First-principles data

* Cd2Zn3S2Te3 (space group R3m), ε_biax = +2% in the (0001) plane: hybrid DFT (HSE06) calculated E_gap 1.10 eV
* Mg2TiPb (space group P4/mmm), lattice fixed to that of Mg2TiHg: WC DOS within ~0.2 eV of E_F 0.613 states/eV per atom, Fermi velocity averaged over the Fermi surface 3.796 10⁵ m/s
* HfTi2Pt4Sb4 (space group C2): PBEsol+DMFT max. long-lived d moment (PM state) 0.054 Bohr magnetons, largest instantaneous d-shell magnetic moment 1.580 Bohr magnetons
* SbNO2F6 (space group Cmmm), under 8 GPa: rev-vdW-DF2 atomic volume 11.1 A^3/atom